DFT results

Q: What does PBEsol on HSE06 geometries give for an O vacancy with added F (charge +1; 0.7 Å into the orthorhombic Hf0.5Zr0.5O2 from the interface; nearest its centre are F at 0.0 Å, Zr at 2.1 Å and Hf at 2.2 Å) in a stack of o-Hf0.5Zr0.5O2(100)/a-SiO2 heterostructure (remark: atoms' shifts narrowly missed their lab check; one small model of the interface; the alloy is an ordered stand-in)?
A: The defect-induced O 1s core-level binding energy shift (initial-state approximation, mean of 2 atoms at 3.1 Å from the defect centre) is 0.29 eV and the initial-state Hf 4f binding energy shift due to the defect, for a single atom 3.1 Å from the defect centre is 0.21 eV.

Q: What does PBEsol on HSE06 geometries give for an O vacancy (charge 0; 1.4 Å into the amorphous InGaZn4O7 from the interface; nearest its centre are Zn at 1.7 Å, Zn at 1.8 Å and In at 2.2 Å) in a stack of bilayer of a-Al2O3 on top of a-InGaZn4O7 (remark: atoms' shifts narrowly missed their lab check; one small model of the interface)?
A: The initial-state O 1s binding energy shift due to the defect, for a single atom 2.9 Å from the defect centre is 0.18 eV, the defect-induced initial-state O 1s binding-energy shift for one atom 3.1 Å from the defect center (lower-valued of 2 site types at that distance) is 0.02 eV, the initial-state ΔBE(O 1s) due to the defect (single atom, higher ΔBE of 2 site types 3.1 Å from defect center) is 0.21 eV, the defect-induced initial-state O 1s binding-energy shift for one atom 3.2 Å from the defect center (lower-valued of 2 site types at that distance) is -0.08 eV, the initial-state ΔBE(O 1s) due to the defect (single atom, higher ΔBE of 2 site types 3.2 Å from defect center) is 0.05 eV and the initial-state Al 2p binding energy shift due to the defect, for a single atom 3.3 Å from the defect centre is 0.06 eV.

Task: estimate the PBEsol on HSE06 geometries result for a Ga vacancy with added 3 H (charge 0; 2.5 Å into the amorphous InGa3Zn2O8 from the interface; nearest its centre are H at 1.0 Å, O at 1.2 Å and H at 1.4 Å) in a stack of bilayer of a-HfO2 on top of a-InGa3Zn2O8 (remark: atoms' shifts narrowly missed their lab check; one small model of the interface).
Answer: initial-state O 1s binding energy shift due to the defect, for a single atom 1.2 Å from the defect centre 0.15 eV, defect-induced initial-state O 1s binding-energy shift for one atom 1.9 Å from the defect center (lower-valued of 2 site types at that distance) 0.11 eV, initial-state ΔBE(O 1s) due to the defect (single atom, higher ΔBE of 2 site types 1.9 Å from defect center) 0.39 eV, initial-state O 1s binding energy shift due to the defect, for a single atom 2.5 Å from the defect centre -1.07 eV, initial-state In 3d binding energy shift due to the defect, for a single atom 3.0 Å from the defect centre 0.05 eV and initial-state O 1s binding energy shift due to the defect, for a single atom 3.1 Å from the defect centre 0.02 eV

Task: estimate the PBEsol on HSE06 geometries result for an O vacancy (charge 0; 3.2 Å into the amorphous SiO2 from the interface; nearest its centre are Si at 1.3 Å, Si at 1.4 Å and O at 2.2 Å) in a stack of bilayer of a-SiO2 on top of a-InGaZnO4 (remark: atoms' shifts narrowly missed their lab check; one small model of the interface).
Answer: initial-state O 1s binding energy shift due to the defect, for a single atom 3.7 Å from the defect centre 0.20 eV, defect-induced Si 2p core-level binding energy shift (initial-state approximation, mean of 2 atoms at 3.8 Å from the defect centre) 0.00 eV, initial-state Zn 2p binding energy shift due to the defect, for a single atom 3.9 Å from the defect centre 0.09 eV and initial-state Si 2p binding energy shift due to the defect, for a single atom 4.0 Å from the defect centre 0.03 eV

Q: What does PBEsol on r2SCAN geometries give for an O vacancy (2.0 Å into the amorphous SiO2 from the electrode's outer plane; nearest its centre are Si at 1.3 Å, Si at 1.4 Å and Ti at 2.2 Å) in a stack of amorphous SiO2 capacitor with TiN(001) electrodes and 1.7 excess O atoms per nm² (remark: atoms' shifts narrowly missed their lab check; one small model of the interface)?
A: The initial-state O 1s binding energy shift due to the defect, for a single atom 3.1 Å from the defect centre is -0.07 eV, the initial-state Si 2p binding energy shift due to the defect, for a single atom 3.3 Å from the defect centre is -0.05 eV and the initial-state O 1s binding energy shift due to the defect, for a single atom 3.4 Å from the defect centre is 0.03 eV.

Q: What does PBEsol on HSE06 geometries give for interstitial H (charge -1; 2.2 Å into the amorphous SiO2 from the SiO2/Hf0.5Zr0.5O2 interface nearest the channel's lower face; nearest its centre are H at 0.0 Å, Si at 1.4 Å and O at 2.4 Å) in a stack of Hf0.5Zr0.5O2 on SiO2/Si(001) (remark: atoms' shifts narrowly missed their lab check; one small model of the interface)?
A: The initial-state ΔBE(O 1s) due to the defect (single atom, higher ΔBE of 2 site types 2.7 Å from defect center) is -0.36 eV, the initial-state O 1s binding energy shift due to the defect, for a single atom 2.9 Å from the defect centre is -0.15 eV, the initial-state Si 2p binding energy shift due to the defect, for a single atom 3.1 Å from the defect centre is -0.22 eV, the initial-state Hf 4f binding energy shift due to the defect, for a single atom 3.1 Å from the defect centre is -0.96 eV, the initial-state O 1s binding energy shift due to the defect, for a single atom 3.2 Å from the defect centre is -0.56 eV and the initial-state Si 2p binding energy shift due to the defect, for a single atom 3.2 Å from the defect centre is -0.45 eV.

Q: What does PBEsol on HSE06 geometries give for interstitial O (charge 0; 2.3 Å into the amorphous Al2O3 from the interface; nearest its centre are O at 0.0 Å, O at 1.5 Å and Al at 1.9 Å) in a stack of bilayer of a-Al2O3 on top of a-InGaZnO4 (remark: atoms' shifts narrowly missed their lab check; one small model of the interface; includes a wider rearrangement of the stack; atoms move off their sites)?
A: The initial-state O 1s binding energy shift due to the defect, for a single atom 1.5 Å from the defect centre is 2.85 eV, the initial-state Al 2p binding energy shift due to the defect, for a single atom 1.9 Å from the defect centre is 0.74 eV, the initial-state Al 2p binding energy shift due to the defect, for a single atom 2.0 Å from the defect centre is 0.51 eV, the initial-state In 3d binding energy shift due to the defect, for a single atom 2.6 Å from the defect centre is 0.62 eV, the defect-induced initial-state O 1s binding-energy shift for one atom 2.7 Å from the defect center (lower-valued of 2 site types at that distance) is 0.46 eV and the initial-state ΔBE(O 1s) due to the defect (single atom, higher ΔBE of 2 site types 2.7 Å from defect center) is 0.53 eV.